With LDA, we obtain for Al3As2Sb (P3m1) a cell volume per atom of 24 Å³/atom. With PBE, we obtain for raspite (PbWO4) ([100] axis strained uniaxially by -0.5%) a largest W–ligand distance in the first coordination shell of 2.255 Å and an average Poisson strain of 0.152 %.